Simulation summary

AuCrO$_2$ in R$\bar{3}$m | HSE06 | HSE06 band gap reduction on ferromagnetic spin alignment: 0.42 eV | HSE06 band gap in the ferromagnetic state: 1.83 eV
FeAlTa2O8 in P2/m | HSE06 | HSE06 band gap reduction on ferromagnetic spin alignment: 0.03 eV | HSE06 band gap in the ferromagnetic state: 3.16 eV
FeO$_3$Sc in R$\bar{3}$ | HSE06 | HSE06 band gap reduction on ferromagnetic spin alignment: 0.17 eV | HSE06 band gap in the ferromagnetic state: 3.34 eV
chromium(III) arsenate in Cmcm | HSE06 | HSE06 band gap reduction on ferromagnetic spin alignment: 0.67 eV | HSE06 band gap in the ferromagnetic state: 3.29 eV